PBEsol on r2SCAN geometries predicts that vacancy-mediated Si diffusion in AlRu [Pm-3m] (begun from Si on an Ru site and an Ru vacancy, lowest pair configuration with Si relocated to an Al site) (remark: not checked against measurements; activation energies built on it missed their lab check) has a 3D migration barrier of 2.11 eV and a peak energy of the highest impurity–vacancy exchange step, measured from the most strongly bound impurity–vacancy pair of 2.06 eV.
DFT (r2SCAN) predicts that diffusion of the interstitial O along the coincidence interface of IrAl(110) with O-terminated α-quartz SiO2(0001) (near-coincidence 10:6 cell, rotated through 0°, SiO2 layer under 1.4% and -0.6% in-plane strain) (remark: this method missed its lab check; an idealized interface; metastable, as the host can rebuild around the defect) has a migration barrier along [001] of 1.70 eV, a migration barrier along [1-10] of 1.68 eV, a lowest-direction migration energy relative to bulk of 1.43 eV and a migration barrier in the easiest direction minus the bulk's, plus the segregation energy of -2.44 eV.
optB86b-vdW on r2SCAN geometries predicts that vacancy-mediated Fe diffusion in TiC [Fm-3m] (C-site substitutional–vacancy pair, vacancy also on the C site) (remark: not checked against measurements; a lower path may be missing; activation energies built on it missed their lab check) has a 3D migration barrier of 2.02 eV and a peak energy of the highest impurity–vacancy exchange step, measured from the most strongly bound impurity–vacancy pair of 2.02 eV.
RPBE on r2SCAN geometries gives migration of the Os interstitial in Ta5N6 [P6_3/mcm] (remark: not checked against measurements; may be a little too low, as the path may rely on the cell's periodic images) an in-plane migration barrier, (001) plane of 2.66 eV, an upper bound on the migration barrier for three-dimensional diffusion of 3.98 eV and a formation energy of the highest transition state for Os migration, referenced to bulk Os of 8.37 eV.
DFT (r2SCAN) gives migration of the Cd interstitial in NiSi [Pnma] (cell setting with b < a < c) (remark: not checked against measurements) a migration energy along [010] of 2.15 eV, a 3D migration barrier of 2.54 eV and a formation energy of the highest transition state for Cd migration, referenced to bulk Cd of 5.71 eV.
DFT-PBEsol gives diffusion of the interstitial N along the coincidence interface of RuAl(110) with Ti-terminated TiN(111) (near-coincidence 13:21 cell, rotated through 11.3°, TiN layer under 1.7% and -1.2% in-plane strain) (remark: the same calculation in r2SCAN missed its lab check; an idealized interface) a migration barrier along [001] of 2.36 eV, a migration barrier along [1-10] of 2.36 eV, a lowest-direction migration energy relative to bulk of 0.57 eV and a migration barrier in the easiest direction minus the bulk's, plus the segregation energy of -1.77 eV.
DFT (r2SCAN) gives migration of the K interstitial in hexagonal GeO2 (path: the lowest for long-range travel along one line, charge +1) (remark: not checked against measurements) an E_m of 0.17 eV, a migration volume (positive if pressure raises the barrier) of 2.4 Å³, a rate of change of the diffusion barrier with equibiaxial tensile strain in the (001) plane of -15 meV/%, a lowest (signed) strain coefficient of the migration energy among orientations, under uniaxial tension along [100] of -79 meV/% and a largest (most positive) strain coefficient of the migration energy among orientations, under uniaxial tension along [100] of 32 meV/%.
DFT (r2SCAN) predicts that diffusion of the interstitial N along the coincidence interface of Al-terminated θ-CuAl2(001) with N-terminated WC-type TaN(0001) (near-coincidence 3:15 cell, rotated through 15°, TaN layer under 0.1% and -3.7% in-plane strain) (remark: this method missed its lab check; an idealized interface; some host atoms leave their sites in the lowest form) has a migration barrier along [010] of 1.78 eV, a migration barrier along [-100] of 1.78 eV, a lowest-direction migration energy relative to bulk of 0.01 eV and a migration barrier in the easiest direction minus the bulk's, plus the segregation energy of -0.20 eV.
PBEsol on r2SCAN geometries gives vacancy-mediated Li diffusion in Al3Ni2 [P-3m1] (Al-site substitutional–vacancy pair, vacancy also on the Al site) (remark: not checked against measurements; an upper bound; activation energies built on it missed their lab check) an in-plane migration barrier, (001) plane of 0.85 eV, an upper bound on the migration barrier for three-dimensional diffusion of 1.22 eV and a peak energy of the highest impurity–vacancy exchange step, measured from the most strongly bound impurity–vacancy pair of 0.29 eV.
optB86b-vdW on r2SCAN geometries gives vacancy-mediated Au diffusion in TiRu [Pm-3m] (Ti-site substitutional–vacancy pair, vacancy also on the Ti site) (remark: not checked against measurements; an upper bound; activation energies built on it missed their lab check) a 3D migration barrier of 2.52 eV and a peak energy of the highest impurity–vacancy exchange step, measured from the most strongly bound impurity–vacancy pair of 2.52 eV.
hybrid DFT (HSE06) predicts that O-vacancy-assisted migration of O-site S in sapphire (Al2O3) (path: the lowest for long-range travel within one plane, charge 0) (remark: not checked against measurements) has an E_m of 4.92 eV.
DFT (r2SCAN) predicts that Mo migration by the vacancy mechanism in θ-TaN [P-6m2] (path: the lowest for long-range travel within one plane, on Ta's site, paired with a vacancy of Ta) (remark: not checked against measurements) has an E_m of 3.73 eV.
PBEsol on r2SCAN geometries predicts that migration of the Ta interstitial in W2C [P-31m] (remark: not checked against measurements) has a migration energy along [001] of 1.88 eV, a 3D migration barrier of 1.92 eV, a formation energy of the highest transition state for Ta migration, referenced to bulk Ta of 7.25 eV, an E_int − E_min, with E_int for the true interstitial and E_min for the lowest-energy form, on a host site of 0.73 eV and an interstitial migration energy E_m along a path that never takes a substitutional site of 1.19 eV.
RPBE predicts that diffusion of the interstitial B along the (114)[1-10] symmetric tilt grain boundary in C11b WSi2 (remark: not checked against measurements) has a migration barrier along [1-10] of 1.59 eV, a migration barrier along [22-1] of 1.59 eV, a lowest-direction migration energy relative to bulk of 0.21 eV and a migration barrier in the easiest direction minus the bulk's, plus the segregation energy of -1.58 eV.
DFT (r2SCAN) predicts that vacancy-mediated Ag diffusion in AlSc [Pm-3m] (Sc-site substitutional–vacancy pair, vacancy also on the Sc site) (remark: not checked against measurements; the whole cell distorts, so it may depend on the cell's size; an upper bound; activation energies built on it missed their lab check) has a 3D migration barrier of 1.63 eV and a peak energy of the highest impurity–vacancy exchange step, measured from the most strongly bound impurity–vacancy pair of 1.58 eV.
DFT (r2SCAN) predicts that diffusion of the pair of substitutional B and a vacancy on Si sites along the Σ5 (310)[001] symmetric tilt grain boundary in fluorite NiSi2 (remark: not checked against measurements; a path might leave an antisite behind; a lower path may exist) has a migration barrier along [1-30] of 1.83 eV.